{"compound": "TaNbC", "space_group": "P3m1", "system": "-1.5% (0001) biaxial strain", "method": "LDA", "density of states within about 0.2 eV of the Fermi level [states/eV per atom]": 0.308, "energy relative to the unstrained cell [meV/atom]": 10.45, "mean in-plane stress, positive in tension [GPa]": -8.860}